Computed values

Formula; Space group; Case; Theory; Remark; Result; experiment
VNi₃Si₂; P6̄m2; -; MS0; -; calculated bandgap energy 0.00 eV; -
In₂ZrC; P6₃/mmc; -; PET-OMAD-S (machine-learned potential); doubtful: it relaxed to a cell whose proportions differ from the given one's by over 8%; ΔH_f 0.68 eV per atom; -
Ag5PdAl; P1; -; DFT-HSE06; -; DOS within ~0.2 eV of E_F 0.228 states/eV per atom; -
TaCoNi₂; Amm2; -; vdW-DF2; -; DOS within ~0.2 eV of E_F 0.418 states/eV per atom; -
NaLiZnSe₂; P3m1; -; DFT-HSE06; -; volume 21.1 A^3/atom; -
Mn₂RuGa; P4/mmm; -; DFT-r2SCAN; -; "lattice parameter a 3.694 Å; unit-cell edge length c 4.030 Å; density ρ 8.478 g/cc; average nearest-neighbour interatomic distance 2.612 Å; shortest center-to-vertex distance in the Ga coordination polyhedron 2.612 Å; largest Ga–ligand distance in the first coordination shell 2.733 Å"; -
Co₃Zn₂Ga; P3̄m1; -; optPBE-vdW; -; volume 12.0 A^3/atom; -
Nb2O5; C2/m; +1.5% shear strain between [001] and [010]; DFT-HSE06; -; calculated bandgap energy 4.13 eV; unstrained Nb2O5 (U3O8 type): band gap = 3.3 eV